Computed values

Formula & Space group & System & Functional & Result \\
\hline
TlCuHfS3 & Cmcm, no. 63 & Ta on the Hf site, sublattice concentration 1/6 & r²SCAN & calculated widest gap near the Fermi level 0.728 eV; calculated gap between filled and empty levels 0.000 eV \\
ordered Ge0.75Si0.25 & Pmm2, no. 25 & P on the Ge site (next to 4 Ge), sublattice concentration 1/24 & GGA-PBEsol & substitution energy 0.37 eV \\